Within PBEsol, a neutral Ni monovacancy (V_Ni) in Ni2ZnGe (Fm-3m) (32 atoms per supercell) is found to have a density of states within about 0.4 eV of the Fermi level of 0.511 states/eV per atom.